Computed values

Q: What does r²SCAN+rVV10 give for a T-phase (P42/nmc) HfO2 (100) film with 3 layers of metal ions and vacuum on both sides (indices based on a 3.6 × 3.6 × 5.2 Å unit cell, bare surfaces) (remark: not checked against measurements; the film left that phase as it relaxed, and what it became depends on the search)?
A: The effective coordination number in cation layer 1 (counted from the face with the higher vacuum level) is 4.8, the effective coordination number in cation layer 2 (counted from the face with the higher vacuum level) is 4.9 and the effective coordination number in cation layer 3 (counted from the face with the higher vacuum level) is 4.4.

Q: What does r²SCAN+rVV10 give for an unsupported ultrathin film of rutile-phase GeO2 (P42/mnm) consisting of 6 cation planes parallel to (101) (2 adsorbed NH3 per face in a 2×1 cell (46 Å²)) (remark: not checked against measurements)?
A: The effective coordination number in cation layer 1 (counted from the surface, mean of both faces) is 5.2, the effective coordination number in cation layer 2 (counted from the surface, mean of both faces) is 6.0 and the effective coordination number in cation layer 3 (counted from the surface, mean of both faces) is 6.0.